DFT results

Q: What does DFT-r2SCAN give for orthorhombic copper germanium selenide?
A: The product of resistivity and electron mean free path along the least favourable axis is 277 ×10⁻¹⁶ Ω m².